Crystal, System, Method, Remark, W 4f core-level shift with respect to W_Hf in the +2 charge state [eV], "Initial-state component of the W 4f XPS chemical shift, referenced to tungsten substituting for hafnium in the +2 charge state [eV]", Core-hole screening contribution to the W 4f binding-energy shift with respect to substitutional W_Hf with charge +2 [eV]
baddeleyite-type hafnium oxide, "W-Lu pair (WHf–LuHf), charge +1, atom: W with 7 O at 1.86 to 2.21 Å, part of the defect", r2SCAN ΔSCF, "such values missed their lab check, which had only other elements", -0.27, -0.28, 0.01